{"compound": "AgCd2AlS4", "space_group": "I-42m", "system": "(101) surface", "method": "r2SCAN+rVV10", "remark": "may be polar", "surface energy σ [J m⁻²]": 0.82}
{"compound": "Heusler MgNi2In", "space_group": "Fm-3m", "system": "(221) surface, no spin", "method": "r²SCAN", "surface energy σ [J m⁻²]": 1.44}